DFT results

Nb3W5 (space group Im-3m) was studied in r2SCAN, where its D(E) averaged from about 0.4 eV below to about 0.4 eV above EF equals 0.509 states/eV per atom. Within PBEsol, SrAu2Ga (space group No. 194) is found to have a D(E) averaged from about 0.4 eV below to about 0.4 eV above EF of 0.465 states/eV per atom.